Relaxed structures from a DFT study of these cases:
- a 2-atom Sn cluster on monolayer MoTe2
- a single Sn adatom on monolayer MoTe2
- a 3-atom Sn cluster on monolayer MoTe2
- a 4-atom Sn cluster on monolayer MoTe2
- a 5-atom Sn cluster on monolayer MoTe2
- a 6-atom Sn cluster on monolayer MoTe2

They can include metastable forms and reference structures, such as a clean host or a free molecule. Learned potentials proposed many of the starting structures, and made any amorphous part.

A slab (Mo16Sn4Te32), relaxed in r2SCAN+rVV10:
52
Lattice="14.1584 0 0 7.0792 12.2615 0 0 0 22.1" pbc="T T F"
Te 1.769 1.014 1.983
Te 5.31 1.02 1.983
Te 8.85 1.014 1.983
Te 12.389 1.04 2.023
Te 3.538 4.091 1.982
Te 7.079 4.091 1.982
Te 10.631 4.08 2.036
Te 14.146 4.08 2.036
Te 5.309 7.156 2.008
Te 8.854 7.152 2
Te 12.388 7.151 1.998
Te 15.922 7.152 2.001
Te 7.077 10.225 2.003
Te 10.616 10.213 1.986
Te 14.162 10.213 1.987
Te 17.7 10.226 2.005
Mo 0.013 0.007 3.797
Mo 10.606 0.008 3.798
Mo 1.8 3.044 3.782
Mo 8.818 3.043 3.781
Mo 5.309 3.07 3.773
Mo 7.088 6.125 3.792
Mo 17.69 6.125 3.793
Mo 10.623 6.155 3.806
Mo 14.154 6.154 3.806
Mo 8.85 9.197 3.791
Mo 12.389 9.202 3.78
Mo 15.928 9.197 3.792
Mo 19.468 9.204 3.799
Mo 10.619 12.257 3.776
Mo 14.159 12.257 3.777
Mo 12.389 3.051 3.854
Te 1.792 1.012 5.597
Te 5.309 1.02 5.568
Te 8.826 1.012 5.598
Te 12.389 0.989 5.614
Te 3.554 4.08 5.585
Te 7.065 4.08 5.585
Te 10.568 4.09 5.568
Te 14.209 4.091 5.571
Te 5.31 7.149 5.583
Te 8.841 7.164 5.599
Te 12.389 7.182 5.61
Te 15.936 7.164 5.6
Te 7.086 10.219 5.592
Te 10.625 10.223 5.579
Te 14.152 10.224 5.58
Te 17.692 10.219 5.592
Sn 9.998 3.445 8.616
Sn 14.805 3.424 8.621
Sn 12.407 4.926 8.867
Sn 12.395 1.941 8.996

A slab (Mo16Sn4Te32), relaxed in r2SCAN+rVV10:
52
Lattice="14.1584 0 0 7.0792 12.2615 0 0 0 22.1" pbc="T T F"
Te 1.772 1.017 1.986
Te 5.312 1.02 1.999
Te 8.845 1.022 1.997
Te 12.386 1.024 1.996
Te 3.542 4.09 1.999
Te 7.081 4.086 2.007
Te 10.616 4.09 1.998
Te 14.145 4.092 1.984
Te 5.308 7.15 1.999
Te 15.935 7.149 2.023
Te 8.851 7.15 2
Te 12.391 7.15 2.013
Te 7.085 10.218 1.986
Te 10.623 10.215 2.011
Te 14.161 10.216 2.011
Te 17.687 10.228 1.984
Mo 3.542 0.008 3.795
Mo 7.08 0.004 3.8
Mo 10.614 0.001 3.789
Mo 5.312 3.055 3.797
Mo 8.86 3.058 3.792
Mo 12.387 3.07 3.79
Mo 15.9 3.061 3.77
Mo 3.549 6.127 3.813
Mo 7.088 6.134 3.798
Mo 10.614 6.129 3.801
Mo 14.155 6.111 3.803
Mo 8.843 9.19 3.796
Mo 12.395 9.193 3.806
Mo 15.942 9.21 3.802
Mo 19.457 9.223 3.77
Mo 7.083 12.259 3.783
Te 3.523 4.061 5.549
Te 1.761 1.023 5.584
Te 5.31 1.014 5.604
Te 8.855 1.022 5.595
Te 12.39 1.021 5.578
Te 7.083 4.085 5.591
Te 10.621 4.081 5.595
Te 14.15 4.071 5.601
Te 12.387 7.147 5.598
Te 5.324 7.181 5.553
Te 8.855 7.156 5.606
Te 15.929 7.152 5.596
Te 7.073 10.225 5.584
Te 10.614 10.221 5.588
Te 14.163 10.223 5.598
Te 17.708 10.234 5.599
Sn 3.538 4.356 8.81
Sn 5.015 6.968 8.827
Sn 16.323 6.861 8.875
Sn 6.381 4.476 8.994

A slab (Mo16Sn4Te32, net moment 2 μB), relaxed in r2SCAN+rVV10:
52
Lattice="14.1584 0 0 7.0792 12.2615 0 0 0 22.1" pbc="T T F"
Te 1.769 1.026 2.015
Te 5.309 1.018 2.006
Te 8.846 1.016 1.99
Te 12.395 1.028 1.999
Te 3.536 4.083 2.003
Te 7.076 4.074 1.979
Te 10.625 4.076 1.981
Te 14.167 4.098 2.014
Te 12.395 7.149 1.991
Te 5.308 7.15 1.987
Te 8.85 7.159 1.97
Te 15.93 7.164 2.038
Te 7.07 10.22 2.004
Te 10.618 10.222 2
Te 14.162 10.216 2.009
Te 17.693 10.218 2.007
Mo 3.54 -0.001 3.803
Mo 7.083 0.003 3.799
Mo 10.62 0.016 3.786
Mo 14.152 0.001 3.802
Mo 1.772 3.071 3.81
Mo 5.309 3.066 3.793
Mo 8.848 3.063 3.775
Mo 12.392 3.071 3.796
Mo 3.564 6.12 3.797
Mo 7.093 6.121 3.762
Mo 10.606 6.123 3.764
Mo 14.144 6.138 3.814
Mo 5.305 9.182 3.795
Mo 8.846 9.189 3.786
Mo 12.383 9.187 3.789
Mo 15.926 9.219 3.822
Te 1.767 1.019 5.598
Te 5.311 1.026 5.596
Te 8.851 1.036 5.589
Te 12.386 1.031 5.594
Te 3.55 4.082 5.601
Te 7.088 4.088 5.575
Te 10.609 4.09 5.575
Te 14.155 4.093 5.604
Te 5.338 7.127 5.571
Te 8.849 7.142 5.57
Te 12.354 7.144 5.574
Te 15.943 7.168 5.612
Te 7.076 10.208 5.591
Te 10.611 10.21 5.588
Te 14.143 10.22 5.602
Te 17.706 10.236 5.593
Sn 14.52 7.591 8.366
Sn 17.815 8.479 8.469
Sn 15.523 10.489 8.682
Sn 16.029 8.257 10.661

A slab (Mo16Sn4Te32, net moment 2 μB), relaxed in r2SCAN+rVV10:
52
Lattice="14.1584 0 0 7.0792 12.2615 0 0 0 22.1" pbc="T T F"
Te 1.772 1.031 2.017
Te 5.301 1.028 1.987
Te 8.839 1.035 1.972
Te 12.39 1.032 1.991
Te 3.531 4.082 2.016
Te 7.078 4.091 2.004
Te 10.627 4.092 2.012
Te 14.169 4.079 2.046
Te 5.313 7.148 1.998
Te 12.393 7.139 2.014
Te 15.92 7.147 1.989
Te 8.854 7.15 2.015
Te 7.087 10.224 2.001
Te 10.618 10.212 2.002
Te 14.142 10.219 1.971
Te 17.706 10.214 1.958
Mo 7.077 0.001 3.767
Mo 14.147 0.006 3.796
Mo 1.784 3.058 3.837
Mo 5.314 3.059 3.796
Mo 8.851 3.064 3.793
Mo 12.379 3.051 3.812
Mo 7.078 6.13 3.802
Mo 10.623 6.128 3.814
Mo 14.171 6.139 3.814
Mo 17.692 6.141 3.789
Mo 8.851 9.199 3.803
Mo 12.393 9.191 3.793
Mo 15.927 9.218 3.751
Mo 19.463 9.201 3.781
Mo 10.631 12.255 3.792
Mo 17.679 12.252 3.753
Te 1.779 1.002 5.603
Te 5.326 1.011 5.585
Te 8.845 1.01 5.567
Te 12.345 0.997 5.564
Te 3.555 4.099 5.605
Te 7.083 4.082 5.594
Te 10.61 4.08 5.604
Te 14.171 4.072 5.645
Te 5.305 7.164 5.587
Te 8.846 7.155 5.6
Te 12.396 7.157 5.604
Te 15.935 7.202 5.56
Te 7.068 10.22 5.589
Te 10.628 10.213 5.593
Te 14.167 10.226 5.568
Te 17.687 10.225 5.562
Sn 14.204 2.048 8.388
Sn 15.547 5.111 8.381
Sn 3.061 2.545 8.622
Sn 15.152 3.468 10.645

A slab (Mo16Sn4Te32), relaxed in PBEsol:
52
Lattice="13.9651 0 0 6.9826 12.0942 0 0 0 21.7983" pbc="T T F"
Te 1.742 1 1.92
Te 5.237 1.008 1.919
Te 8.731 1 1.918
Te 3.49 4.035 1.918
Te 6.984 4.035 1.919
Te 5.237 7.058 1.949
Te 8.735 7.054 1.939
Te 12.22 7.052 1.936
Te 15.703 7.053 1.939
Te 6.981 10.089 1.946
Te 10.471 10.073 1.922
Te 13.968 10.072 1.921
Te 17.459 10.089 1.946
Te 12.22 1.025 1.96
Te 10.489 4.024 1.982
Te 13.95 4.024 1.981
Mo 10.461 0.013 3.75
Mo 1.779 2.999 3.728
Mo 5.237 3.029 3.72
Mo 8.694 2.997 3.728
Mo 6.994 6.04 3.74
Mo 17.446 6.039 3.74
Mo 8.731 9.072 3.738
Mo 12.22 9.076 3.724
Mo 15.708 9.072 3.738
Mo 19.203 9.079 3.748
Mo 10.474 12.089 3.72
Mo 13.966 12.089 3.718
Mo 0.013 0.012 3.75
Mo 12.22 2.997 3.806
Mo 10.48 6.077 3.757
Mo 13.958 6.075 3.758
Te 5.238 1.003 5.519
Te 3.504 4.022 5.545
Te 6.97 4.022 5.544
Te 10.425 4.033 5.523
Te 14.014 4.034 5.524
Te 5.237 7.05 5.539
Te 6.991 10.079 5.549
Te 10.482 10.085 5.534
Te 13.957 10.085 5.533
Te 17.449 10.078 5.547
Te 1.772 1 5.56
Te 8.702 0.998 5.56
Te 12.219 0.973 5.582
Te 8.719 7.07 5.557
Te 12.219 7.087 5.578
Te 15.721 7.07 5.556
Sn 9.787 3.238 8.412
Sn 14.624 3.247 8.421
Sn 12.209 4.794 8.576
Sn 12.206 1.805 8.869

A slab (Mo16Sn4Te32), relaxed in rev-vdW-DF2:
52
Lattice="14.1524 0 0 7.0762 12.2564 0 0 0 22.0907" pbc="T T F"
Te 1.769 1.013 1.966
Te 5.307 1.02 1.967
Te 8.846 1.013 1.966
Te 12.383 1.04 2.004
Te 3.538 4.09 1.964
Te 7.076 4.09 1.964
Te 10.628 4.078 2.018
Te 14.139 4.078 2.018
Te 8.85 7.15 1.983
Te 12.383 7.149 1.98
Te 15.916 7.149 1.983
Te 5.307 7.153 1.993
Te 7.074 10.221 1.988
Te 10.611 10.208 1.97
Te 14.156 10.209 1.97
Te 17.692 10.221 1.988
Mo 0.012 0.007 3.797
Mo 10.602 0.008 3.797
Mo 1.8 3.042 3.778
Mo 8.814 3.042 3.778
Mo 5.307 3.069 3.772
Mo 7.086 6.122 3.791
Mo 17.681 6.122 3.791
Mo 10.618 6.153 3.803
Mo 14.148 6.152 3.803
Mo 8.846 9.194 3.791
Mo 12.383 9.198 3.778
Mo 15.92 9.194 3.791
Mo 19.46 9.201 3.799
Mo 10.615 12.251 3.775
Mo 14.152 12.252 3.775
Mo 12.384 3.048 3.852
Te 1.791 1.012 5.611
Te 5.307 1.02 5.583
Te 8.823 1.014 5.611
Te 12.383 0.987 5.63
Te 3.551 4.078 5.6
Te 7.063 4.078 5.6
Te 10.565 4.09 5.582
Te 14.203 4.089 5.581
Te 5.307 7.146 5.597
Te 8.838 7.161 5.614
Te 12.383 7.177 5.624
Te 15.928 7.16 5.613
Te 7.082 10.214 5.607
Te 10.62 10.219 5.595
Te 14.146 10.219 5.595
Te 17.684 10.215 5.607
Sn 9.939 3.377 8.647
Sn 14.8 3.373 8.649
Sn 12.371 4.903 8.864
Sn 12.368 1.877 9.042

A slab (Mo16Sn4Te32, net moment 2 μB), relaxed in PBEsol:
52
Lattice="13.9651 0 0 6.9826 12.0942 0 0 0 21.7983" pbc="T T F"
Te 5.238 1.003 1.944
Te 8.726 1.001 1.927
Te 12.224 1.012 1.939
Te 3.485 4.033 1.945
Te 6.976 4.02 1.91
Te 10.481 4.021 1.912
Te 5.231 7.052 1.929
Te 8.728 7.062 1.901
Te 12.226 7.053 1.932
Te 6.972 10.08 1.944
Te 10.477 10.081 1.941
Te 1.745 1.011 1.952
Te 13.975 4.043 1.951
Te 15.714 7.068 1.981
Te 13.971 10.072 1.952
Te 17.448 10.077 1.95
Mo 6.991 0.003 3.744
Mo 10.472 0.014 3.735
Mo 13.96 0.002 3.75
Mo 5.238 3.027 3.739
Mo 8.727 3.027 3.715
Mo 12.221 3.032 3.74
Mo 7 6.037 3.705
Mo 10.456 6.037 3.706
Mo 5.23 9.055 3.744
Mo 8.726 9.059 3.732
Mo 12.217 9.058 3.742
Mo 3.493 0 3.751
Mo 1.747 3.027 3.758
Mo 3.515 6.042 3.754
Mo 13.948 6.055 3.762
Mo 15.711 9.091 3.779
Te 5.241 1.014 5.55
Te 8.731 1.03 5.544
Te 12.218 1.021 5.549
Te 6.994 4.035 5.527
Te 10.462 4.035 5.527
Te 5.274 7.03 5.531
Te 8.728 7.041 5.526
Te 12.178 7.038 5.532
Te 6.983 10.068 5.545
Te 10.463 10.07 5.544
Te 1.744 1.004 5.556
Te 3.503 4.024 5.556
Te 13.958 4.035 5.558
Te 15.722 7.07 5.587
Te 13.954 10.081 5.567
Te 17.461 10.096 5.566
Sn 14.169 7.773 8.225
Sn 17.479 8.269 8.249
Sn 15.437 10.587 8.38
Sn 15.753 8.444 10.486

A slab (Mo16Sn4Te32, net moment 2 μB), relaxed in rev-vdW-DF2:
52
Lattice="14.1524 0 0 7.0762 12.2564 0 0 0 22.0907" pbc="T T F"
Te 1.769 1.023 1.996
Te 5.305 1.018 1.988
Te 8.843 1.018 1.972
Te 12.389 1.026 1.983
Te 3.534 4.081 1.984
Te 7.073 4.077 1.963
Te 10.62 4.077 1.963
Te 14.159 4.092 1.991
Te 5.308 7.149 1.972
Te 12.384 7.148 1.974
Te 8.846 7.155 1.955
Te 15.925 7.162 2.014
Te 7.066 10.213 1.99
Te 10.614 10.216 1.985
Te 14.156 10.21 1.992
Te 17.688 10.213 1.994
Mo 7.083 0.004 3.794
Mo 10.612 0.017 3.786
Mo 14.148 0.001 3.8
Mo 5.308 3.066 3.79
Mo 8.845 3.065 3.774
Mo 12.386 3.071 3.793
Mo 15.923 3.069 3.805
Mo 3.56 6.119 3.793
Mo 7.091 6.121 3.765
Mo 10.598 6.118 3.765
Mo 14.14 6.133 3.802
Mo 5.303 9.178 3.799
Mo 8.843 9.184 3.788
Mo 12.379 9.184 3.789
Mo 15.919 9.21 3.82
Mo 10.616 12.255 3.801
Te 1.768 1.02 5.612
Te 5.311 1.026 5.608
Te 8.846 1.037 5.604
Te 12.383 1.031 5.607
Te 3.547 4.08 5.612
Te 7.084 4.086 5.589
Te 10.606 4.086 5.591
Te 14.149 4.094 5.614
Te 5.331 7.122 5.587
Te 8.845 7.139 5.589
Te 12.354 7.138 5.583
Te 15.934 7.162 5.628
Te 7.075 10.206 5.606
Te 10.608 10.207 5.604
Te 14.143 10.216 5.618
Te 17.693 10.232 5.61
Sn 14.43 7.696 8.386
Sn 17.791 8.465 8.458
Sn 15.551 10.628 8.622
Sn 15.978 8.389 10.678

A slab (Mo16Sn5Te32), relaxed in r2SCAN+rVV10:
53
Lattice="14.1584 0 0 7.0792 12.2615 0 0 0 22.1" pbc="T T F"
Te 1.78 1.032 1.988
Te 5.309 1.019 2.008
Te 8.843 1.018 2.008
Te 12.386 1.022 1.986
Te 3.544 4.092 2.006
Te 7.077 4.074 1.987
Te 10.617 4.085 1.986
Te 14.164 4.09 1.993
Te 5.305 7.155 2.009
Te 8.852 7.157 2.011
Te 12.4 7.158 1.991
Te 15.931 7.156 2.001
Te 7.078 10.222 1.98
Te 10.614 10.217 2.026
Te 14.155 10.214 2.014
Te 17.695 10.213 2.004
Mo 0.009 0.009 3.769
Mo 3.531 0.021 3.801
Mo 10.622 0 3.79
Mo 1.77 3.066 3.792
Mo 5.314 3.065 3.799
Mo 8.848 3.071 3.792
Mo 12.388 3.066 3.778
Mo 7.072 6.101 3.782
Mo 10.647 6.119 3.785
Mo 14.162 6.131 3.789
Mo 17.687 6.133 3.802
Mo 5.321 9.212 3.796
Mo 8.816 9.214 3.801
Mo 12.395 9.178 3.81
Mo 15.927 9.189 3.804
Mo 14.152 12.258 3.806
Te 8.849 7.133 5.533
Te 1.757 1.033 5.595
Te 5.307 1.027 5.602
Te 8.855 1.023 5.588
Te 12.395 1.028 5.577
Te 3.537 4.085 5.593
Te 7.082 4.077 5.6
Te 10.629 4.081 5.588
Te 14.156 4.085 5.582
Te 12.399 7.133 5.603
Te 15.922 7.148 5.603
Te 5.322 7.153 5.58
Te 10.607 10.212 5.579
Te 14.161 10.216 5.605
Te 17.7 10.222 5.595
Te 7.059 10.252 5.598
Sn 9.512 6.703 8.455
Sn 5.408 8.058 8.624
Sn 10.67 9.414 8.638
Sn 7.912 9.287 9.052
Sn 7.344 6.642 10.329

A slab (Mo16Sn5Te32), relaxed in r2SCAN+rVV10:
53
Lattice="14.1584 0 0 7.0792 12.2615 0 0 0 22.1" pbc="T T F"
Te 3.524 4.078 1.943
Te 1.765 1.002 1.979
Te 5.313 1.01 2.021
Te 8.853 1.006 1.995
Te 12.383 1.019 2.01
Te 7.092 4.087 1.995
Te 10.622 4.093 1.998
Te 14.139 4.093 1.979
Te 5.315 7.164 1.995
Te 8.864 7.162 1.988
Te 12.389 7.16 2.022
Te 15.92 7.161 2.022
Te 7.086 10.218 1.998
Te 10.625 10.215 2.022
Te 14.165 10.222 2.031
Te 17.686 10.229 1.995
Mo 3.515 0.003 3.803
Mo 7.107 0.008 3.818
Mo 8.872 3.037 3.784
Mo 5.284 3.086 3.77
Mo 12.388 3.073 3.792
Mo 15.907 3.053 3.75
Mo 3.545 6.099 3.77
Mo 7.108 6.148 3.781
Mo 10.606 6.134 3.805
Mo 14.149 6.108 3.804
Mo 8.846 9.184 3.805
Mo 12.397 9.201 3.825
Mo 15.949 9.216 3.818
Mo 19.454 9.23 3.784
Mo 7.085 12.258 3.792
Mo 17.688 12.256 3.805
Te 3.513 4.072 5.514
Te 7.082 4.084 5.531
Te 5.308 7.157 5.531
Te 1.753 1.033 5.598
Te 5.299 1.048 5.589
Te 8.866 1.028 5.622
Te 12.393 1.025 5.585
Te 10.62 4.081 5.596
Te 14.159 4.067 5.598
Te 12.387 7.142 5.605
Te 15.946 7.13 5.589
Te 8.851 7.154 5.616
Te 7.074 10.222 5.596
Te 10.609 10.222 5.605
Te 14.169 10.224 5.617
Te 17.712 10.23 5.622
Sn 5.217 1.735 8.599
Sn 6.869 4.236 8.59
Sn 16.499 6.711 8.6
Sn 5.332 6.894 8.592
Sn 3.818 4.246 8.778

A slab (Mo16Sn5Te32), relaxed in r2SCAN+rVV10:
53
Lattice="14.1584 0 0 7.0792 12.2615 0 0 0 22.1" pbc="T T F"
Te 1.77 1.018 1.995
Te 5.31 1.021 1.998
Te 8.849 1.018 1.996
Te 12.388 1.026 2.007
Te 3.541 4.089 1.997
Te 7.078 4.089 1.997
Te 10.616 4.084 1.997
Te 14.161 4.084 1.997
Te 5.31 7.155 2.001
Te 8.842 7.155 1.995
Te 12.389 7.154 2.016
Te 15.935 7.155 1.995
Te 7.08 10.219 2.007
Te 10.618 10.217 1.999
Te 14.159 10.217 1.999
Te 17.697 10.219 2.007
Mo 0.003 0.004 3.797
Mo 3.538 0 3.791
Mo 7.081 0 3.792
Mo 10.615 0.004 3.798
Mo 1.775 3.059 3.788
Mo 5.31 3.067 3.791
Mo 8.844 3.059 3.787
Mo 12.389 3.074 3.797
Mo 3.54 6.132 3.794
Mo 7.079 6.132 3.794
Mo 10.596 6.124 3.79
Mo 14.181 6.124 3.79
Mo 5.309 9.195 3.798
Mo 8.853 9.191 3.797
Mo 12.389 9.213 3.798
Mo 15.924 9.191 3.797
Te 1.774 1.021 5.591
Te 5.309 1.024 5.585
Te 8.845 1.022 5.591
Te 12.389 1.028 5.594
Te 3.541 4.086 5.587
Te 7.078 4.086 5.587
Te 10.609 4.084 5.585
Te 14.168 4.085 5.585
Te 12.388 7.144 5.553
Te 5.309 7.151 5.592
Te 8.841 7.151 5.599
Te 15.936 7.151 5.599
Te 7.081 10.219 5.59
Te 10.617 10.224 5.593
Te 14.16 10.223 5.594
Te 17.697 10.219 5.591
Sn 12.368 8.188 8.551
Sn 12.395 4.461 8.771
Sn 10.619 6.381 9.834
Sn 14.117 6.408 9.871
Sn 12.343 6.53 12.065

A slab (Mo16Sn5Te32), relaxed in r2SCAN+rVV10:
53
Lattice="14.1584 0 0 7.0792 12.2615 0 0 0 22.1" pbc="T T F"
Te 1.763 1.018 1.952
Te 5.327 1.026 1.97
Te 8.853 1.018 1.997
Te 12.381 1.026 2
Te 3.552 4.101 1.97
Te 7.092 4.094 1.983
Te 10.618 4.099 2.011
Te 14.152 4.103 1.998
Te 8.86 7.146 2.011
Te 5.308 7.158 1.997
Te 15.914 7.156 2.015
Te 7.079 10.21 2
Te 10.629 10.205 1.998
Te 14.155 10.204 2.016
Te 17.689 10.213 2.011
Te 12.385 7.15 2.066
Mo 3.537 0.024 3.746
Mo 1.79 3.051 3.746
Mo 0.007 0.004 3.779
Mo 7.079 -0.001 3.788
Mo 5.319 3.071 3.768
Mo 8.845 3.063 3.79
Mo 12.384 3.067 3.795
Mo 3.539 6.131 3.788
Mo 7.074 6.129 3.789
Mo 10.6 6.119 3.84
Mo 14.17 6.12 3.83
Mo 8.848 9.192 3.795
Mo 12.385 9.212 3.83
Mo 15.925 9.194 3.816
Mo 19.465 9.195 3.799
Mo 17.696 12.259 3.799
Te 1.78 1.028 5.561
Te 5.301 1.033 5.564
Te 8.844 1.021 5.589
Te 12.396 1.018 5.586
Te 14.199 4.044 5.555
Te 3.545 4.075 5.563
Te 7.072 4.084 5.583
Te 10.604 4.065 5.604
Te 5.306 7.148 5.589
Te 15.945 7.145 5.607
Te 8.822 7.151 5.603
Te 7.08 10.226 5.586
Te 14.159 10.236 5.607
Te 17.701 10.22 5.603
Te 10.602 10.274 5.555
Te 12.371 7.143 5.669
Sn 13.02 5.593 8.373
Sn 11.333 8.466 8.372
Sn 14.307 8.279 9.089
Sn 10.185 5.859 9.341
Sn 12.334 7.123 10.778

A slab (Mo16Sn5Te32), relaxed in PBEsol:
53
Lattice="13.9651 0 0 6.9826 12.0942 0 0 0 21.7983" pbc="T T F"
Te 1.742 0.992 1.921
Te 8.733 0.994 1.927
Te 12.215 1.005 1.948
Te 3.478 4.024 1.891
Te 6.991 4.03 1.941
Te 10.477 4.038 1.935
Te 13.95 4.036 1.921
Te 5.239 7.063 1.941
Te 8.741 7.062 1.926
Te 6.99 10.079 1.935
Te 17.447 10.089 1.928
Te 5.24 0.999 1.961
Te 12.22 7.06 1.957
Te 15.705 7.062 1.961
Te 10.478 10.076 1.957
Te 13.97 10.082 1.962
Mo 5.211 3.041 3.728
Mo 8.752 2.994 3.732
Mo 12.219 3.031 3.74
Mo 15.694 3.014 3.707
Mo 3.494 6.016 3.728
Mo 7.011 6.064 3.733
Mo 19.188 9.106 3.732
Mo 6.989 12.09 3.74
Mo 17.445 12.088 3.749
Mo 3.469 0.001 3.751
Mo 7.012 0.009 3.76
Mo 10.462 6.05 3.751
Mo 13.955 6.027 3.752
Mo 8.725 9.059 3.751
Mo 12.225 9.074 3.767
Mo 15.733 9.092 3.76
Te 5.232 1.023 5.546
Te 12.222 1.009 5.539
Te 3.466 4.017 5.49
Te 6.989 4.026 5.492
Te 15.722 7.043 5.547
Te 5.235 7.063 5.493
Te 1.73 1.016 5.557
Te 8.745 1.013 5.578
Te 10.475 4.026 5.552
Te 13.965 4.014 5.557
Te 12.216 7.047 5.559
Te 8.732 7.057 5.573
Te 6.978 10.082 5.552
Te 10.465 10.08 5.559
Te 13.975 10.084 5.566
Te 17.469 10.091 5.578
Sn 5.168 1.687 8.525
Sn 6.815 4.184 8.524
Sn 16.264 6.65 8.526
Sn 5.284 6.831 8.526
Sn 3.771 4.19 8.71

A slab (Mo16Sn5Te32), relaxed in rev-vdW-DF2:
53
Lattice="14.1524 0 0 7.0762 12.2564 0 0 0 22.0907" pbc="T T F"
Te 3.525 4.078 1.932
Te 1.764 1.005 1.965
Te 5.31 1.012 2.004
Te 8.849 1.007 1.974
Te 12.379 1.019 1.994
Te 7.086 4.084 1.982
Te 10.619 4.091 1.98
Te 14.136 4.09 1.965
Te 5.311 7.159 1.981
Te 8.858 7.157 1.972
Te 12.383 7.154 2.001
Te 15.914 7.157 2.004
Te 7.083 10.215 1.981
Te 10.618 10.211 2.001
Te 14.159 10.217 2.007
Te 17.68 10.224 1.974
Mo 3.515 0 3.801
Mo 7.105 0.008 3.812
Mo 8.868 3.036 3.782
Mo 5.282 3.083 3.775
Mo 12.383 3.072 3.792
Mo 15.905 3.055 3.755
Mo 3.542 6.097 3.775
Mo 7.103 6.144 3.782
Mo 10.603 6.131 3.802
Mo 14.141 6.108 3.801
Mo 8.842 9.181 3.802
Mo 12.389 9.196 3.817
Mo 15.943 9.213 3.812
Mo 19.446 9.226 3.782
Mo 7.083 12.253 3.792
Mo 17.68 12.25 3.801
Te 3.513 4.071 5.545
Te 7.08 4.08 5.549
Te 5.305 7.156 5.55
Te 1.755 1.032 5.613
Te 5.301 1.041 5.599
Te 8.861 1.027 5.634
Te 12.386 1.023 5.598
Te 10.615 4.08 5.61
Te 14.154 4.068 5.614
Te 12.381 7.142 5.617
Te 15.935 7.135 5.6
Te 8.848 7.151 5.628
Te 7.072 10.217 5.61
Te 10.606 10.215 5.617
Te 14.162 10.219 5.625
Te 17.704 10.225 5.634
Sn 5.225 1.709 8.652
Sn 6.901 4.235 8.657
Sn 16.475 6.73 8.653
Sn 5.348 6.92 8.659
Sn 3.816 4.243 8.872

A slab (Mo16Sn5Te32), relaxed in PBEsol:
53
Lattice="13.9651 0 0 6.9826 12.0942 0 0 0 21.7983" pbc="T T F"
Te 1.744 1.004 1.933
Te 5.237 1.006 1.934
Te 8.729 1.004 1.933
Te 12.22 1.015 1.948
Te 3.492 4.034 1.934
Te 6.982 4.034 1.934
Te 10.474 4.03 1.939
Te 13.966 4.03 1.939
Te 5.237 7.057 1.939
Te 8.724 7.057 1.934
Te 15.715 7.057 1.934
Te 6.984 10.079 1.947
Te 10.473 10.076 1.934
Te 13.966 10.076 1.934
Te 17.455 10.079 1.947
Te 12.219 7.054 1.958
Mo 0.004 0.005 3.746
Mo 10.47 0.005 3.746
Mo 1.75 3.016 3.734
Mo 5.237 3.025 3.735
Mo 8.724 3.016 3.734
Mo 3.491 6.049 3.741
Mo 6.983 6.049 3.741
Mo 10.451 6.041 3.743
Mo 13.988 6.041 3.743
Mo 5.237 9.069 3.746
Mo 8.734 9.065 3.745
Mo 12.219 9.09 3.743
Mo 15.705 9.065 3.745
Mo 10.473 12.093 3.736
Mo 13.966 12.092 3.736
Mo 12.22 3.034 3.751
Te 1.753 1.007 5.546
Te 5.237 1.01 5.538
Te 8.722 1.007 5.547
Te 3.494 4.029 5.54
Te 6.98 4.029 5.541
Te 10.461 4.029 5.549
Te 13.978 4.029 5.549
Te 5.237 7.052 5.548
Te 12.219 7.051 5.514
Te 6.985 10.079 5.546
Te 17.454 10.08 5.546
Te 12.22 1.013 5.553
Te 8.718 7.054 5.559
Te 15.721 7.054 5.559
Te 10.475 10.083 5.552
Te 13.963 10.083 5.553
Sn 12.208 8.222 8.428
Sn 12.225 4.535 8.576
Sn 10.451 6.418 9.704
Sn 13.957 6.435 9.738
Sn 12.182 6.545 11.926

A slab (Mo16Sn5Te32), relaxed in rev-vdW-DF2:
53
Lattice="14.1524 0 0 7.0762 12.2564 0 0 0 22.0907" pbc="T T F"
Te 1.768 1.018 1.978
Te 5.308 1.021 1.981
Te 8.846 1.018 1.978
Te 12.383 1.026 1.991
Te 3.539 4.087 1.981
Te 7.075 4.088 1.981
Te 10.613 4.082 1.98
Te 14.154 4.082 1.98
Te 5.308 7.151 1.985
Te 8.839 7.151 1.977
Te 12.383 7.152 1.997
Te 15.928 7.152 1.977
Te 7.077 10.214 1.991
Te 10.614 10.212 1.98
Te 14.153 10.213 1.98
Te 17.69 10.214 1.991
Mo 0.004 0.004 3.796
Mo 3.536 0 3.788
Mo 7.079 -0.001 3.789
Mo 10.61 0.004 3.796
Mo 1.773 3.057 3.786
Mo 5.307 3.065 3.789
Mo 8.841 3.057 3.786
Mo 12.383 3.073 3.797
Mo 3.538 6.13 3.793
Mo 7.076 6.13 3.794
Mo 10.593 6.122 3.788
Mo 14.174 6.122 3.788
Mo 5.307 9.191 3.797
Mo 8.85 9.187 3.795
Mo 12.383 9.211 3.794
Mo 15.917 9.187 3.795
Te 1.774 1.021 5.605
Te 5.307 1.022 5.598
Te 8.841 1.021 5.606
Te 12.383 1.026 5.608
Te 3.54 4.084 5.601
Te 7.075 4.083 5.601
Te 10.604 4.084 5.601
Te 14.163 4.084 5.601
Te 5.307 7.148 5.606
Te 8.839 7.148 5.614
Te 12.383 7.144 5.566
Te 15.929 7.148 5.614
Te 7.079 10.214 5.604
Te 10.613 10.219 5.607
Te 14.154 10.219 5.607
Te 17.688 10.214 5.604
Sn 12.367 8.253 8.597
Sn 12.386 4.477 8.763
Sn 10.589 6.407 9.854
Sn 14.143 6.426 9.885
Sn 12.345 6.538 12.1
